Within r²SCAN, Co on Zn's site in MgZnO2 (Pmc21) (an ordered alloy) is found to have a no. of unpaired electrons for defect charge +2 of 5, a no. of unpaired electrons for defect charge +1 of 4, a no. of unpaired electrons for defect charge 0 of 3, a Co local moment for q = +2 (PAW sphere) of 3.16 Bohr magnetons, a Co local moment for q = +1 (PAW sphere) of 2.99 Bohr magnetons and a Co local moment for q = 0 (PAW sphere) of 2.61 Bohr magnetons.

Ir substituting for Y (IrY) in YAG (yttrium aluminum garnet) was studied in r²SCAN (remark: the spin is unsure), where its no. of unpaired electrons for defect charge +3 equals 1, its no. of unpaired electrons for defect charge +2 equals 0.0, its no. of unpaired electrons for defect charge +1 equals 1, its no. of unpaired electrons for defect charge -1 equals 1, its no. of unpaired electrons for defect charge -2 equals 0.0 and its Ir local moment for q = +3 (PAW sphere) equals 0.42 Bohr magnetons.